SiGe (F-43m) with Se on 3.12% of the Ge sites (7.3×10²⁰ cm⁻³), ordered alloy, periodic array of neutral dopants, at the undoped r2SCAN lattice, no spin-orbit coupling | LAK on r2SCAN geometries (remark: not checked against measurements; its carriers are neither clearly free nor bound) | theoretical mean in-gap impurity-band position ⟨E_IB⟩ − E_VBM 1.02 eV | theoretical lowest energy of the dopant-induced band in the gap, referenced to the top of the valence band 0.58 eV | theoretical high-energy edge of the impurity band in the forbidden gap, measured from the top of the valence band 1.19 eV | proportion of in-gap impurity band states occupied by electrons 95 % | Se site-projected character of the impurity band (IB) within the bandgap 15 % | weight of the in-gap impurity band on the neighbors of Se 39 %
I-substituted SnO₂ (P42/mnm, O-site dopant fraction x = 3.12%, N_I = 1.7×10²¹ cm⁻³), periodic array of neutral dopants, undoped r2SCAN lattice, site symmetry m, no SOC | TASK on r2SCAN geometries (remark: not checked against measurements; the host is distorted throughout the cell; another form is close in energy, and other methods may prefer it) | theoretical mean in-gap impurity-band position ⟨E_IB⟩ − E_VBM 0.47 eV | theoretical lowest energy of the dopant-induced band in the gap, referenced to the top of the valence band 0.34 eV | theoretical high-energy edge of the impurity band in the forbidden gap, measured from the top of the valence band 0.60 eV | proportion of in-gap impurity band states occupied by electrons 100 % | I site-projected character of the impurity band (IB) within the bandgap 28 % | weight of the in-gap impurity band on the neighbors of I 5 %
rhombohedral InGaZnO₄ (R3m) with Sb substituting for 11.1% of the Ga (1.4×10²¹ dopants per cm³), layered Ga/Zn ordering, periodically repeated neutral impurities of C_s symmetry, r2SCAN lattice of the pure host crystal, spin-orbit coupling not included | LAK on r2SCAN geometries (remark: not checked against measurements; another form is close in energy, and other methods may prefer it) | theoretical mean in-gap impurity-band position ⟨E_IB⟩ − E_VBM 1.74 eV | theoretical lowest energy of the dopant-induced band in the gap, referenced to the top of the valence band 1.22 eV | theoretical high-energy edge of the impurity band in the forbidden gap, measured from the top of the valence band 1.87 eV | proportion of in-gap impurity band states occupied by electrons 100 % | Sb site-projected character of the impurity band (IB) within the bandgap 31 % | weight of the in-gap impurity band on the neighbors of Sb 46 %
Zn₂SnO₄ (P₄₁₂₂) with 12.5% Ge substitution for Zn (3.1×10²¹ cm⁻³), periodic neutral impurity centers of point group 2, first coordination shell of 4 O, pristine r2SCAN lattice vectors, non-SOC calculation | HSE06 on r2SCAN geometries (remark: not checked against measurements; another form is close in energy, and other methods may prefer it) | theoretical mean in-gap impurity-band position ⟨E_IB⟩ − E_VBM 2.44 eV | theoretical lowest energy of the dopant-induced band in the gap, referenced to the top of the valence band 1.40 eV | theoretical high-energy edge of the impurity band in the forbidden gap, measured from the top of the valence band 2.77 eV | proportion of in-gap impurity band states occupied by electrons 100 % | Ge site-projected character of the impurity band (IB) within the bandgap 33 % | weight of the in-gap impurity band on the neighbors of Ge 49 %